DFT results

orthorhombic Hf0.5Zr0.5O2 between TiN(111) electrodes with 5.6 more O per nm², H on O's site (1.2 Å outside the electrode's outer plane that the polarization points away from; nearest its centre are H at 0.0 Å, Ti at 2.0 Å and Ti at 2.0 Å) in a stack / PBEsol on r2SCAN geometries (remark: atoms' shifts narrowly missed their lab check; one small model of the interface; the oxide has a head-to-head domain wall) / initial-state contribution to the defect-induced Ti 2p binding-energy shift ΔE_B, averaged over 2 atoms at a distance of 2.0 Å from the defect center: -0.32 eV / Ti 2p ΔBE due to the defect (initial state, single atom, r = 2.3 Å from the defect centre): -0.32 eV / Zr 3d ΔBE due to the defect (initial state, single atom, r = 2.3 Å from the defect centre): -0.11 eV / N 1s ΔBE due to the defect (initial state, single atom, r = 2.8 Å from the defect centre): 0.01 eV / initial-state contribution to the defect-induced N 1s binding-energy shift ΔE_B, averaged over 2 atoms at a distance of 2.9 Å from the defect center: -0.04 eV / O 1s ΔBE due to the defect (initial state, single atom, r = 2.9 Å from the defect centre): 0.11 eV